{"compound": "BiLuC3N6", "space_group": "R3", "system": "+1% (0001) biaxial strain", "method": "HSE06 hybrid DFT", "strain normal to the (0001) plane [%]": -0.637}